First-principles data

We ran r²SCAN ΔSCF on a Ca_Ga-H_i pair in β-Ga2O3 in C2/m, #12 (charge 0, on the Ga site with 6 O at 1.94 to 2.07 Å, atom: Ca with 6 O at 2.15 to 2.32 Å, part of the defect) (remark: such values missed their lab check, which had only other elements) and found that its Ca 2p core-level shift with respect to Ca_Ga in the -1 charge state is 0.79 eV, its Ca 2p BE shift due to initial-state effects, relative to the Ca-on-Ga defect at q = -1 is 0.77 eV and its final-state contribution to the Ca 2p core-level shift relative to Ca on the Ga site in charge state -1 is 0.02 eV.
When a Si_Hf-Si_Hf pair in ZrHfO4 in Pc, #7 (polar orthorhombic phase, Hf and Zr in alternate (001) planes, charge -1, spin 1/2, about C1 symmetry, nucleus: Zr with 8 O at 2.15 to 2.62 Å, with the most spin) is calculated with PBEsol on HSE06 geometries (remark: this charge is never the stable one), the N↑ − N↓ in the atom's Voronoi cell is 0.487 electrons.